{"compound": "SiC", "space_group": "P6₃mc, No. 186", "system": "H_i at the (0001) triple Shockley SF (5,3), 4H polytype, Zhdanov numbers counted towards the Si face, charge +1, relative to its lowest site in the bulk on the polar fault's lower-energy side", "method": "PBEsol on rescaled r²SCAN geometries (VASP)", "remark": "not checked against measurements; a relaxation didn't converge; uncertain by about 0.01 eV from the potential step across the fault", "site energy (2.2 Å from the fault's middle towards the anion face, beside 1 C) [eV]": 0.129, "site energy (4.7 Å from the fault's middle towards the anion face, beside 1 C) [eV]": 0.067}
{"compound": "Ge", "space_group": "Fd-3m, No. 227", "system": "Te solute atom at an Ge lattice site, coherent TB on (111),, charge 0, relative to its site in the bulk", "method": "r²SCAN (VASP)", "remark": "not checked against measurements; the reference site may not be converged; the charge may not stay on the guest; a lower structure may be missing", "site energy (1.2 Å from the fault's middle, in hexagonal stacking) [eV]": -0.121, "site energy (2.1 Å from the fault's middle, in cubic stacking) [eV]": -0.271, "site energy (4.5 Å from the fault's middle, in cubic stacking) [eV]": 0.054, "site energy (5.3 Å from the fault's middle, in cubic stacking) [eV]": 0.039}